Computed values

single carbon atom on the (110) face of aluminum by r²SCAN+rVV10 => nearest-neighbour distance to Al at the preferred adsorption site 2.04 Å, vertical distance above the outermost atom of the clean surface, at the minimum-energy site 0.39 Å, net Bader charge at the lowest-energy adsorption site -3.21 e, adatom local spin magnetic moment, magnitude, by Hirshfeld analysis at the energetically most favourable site 0.00 μ_B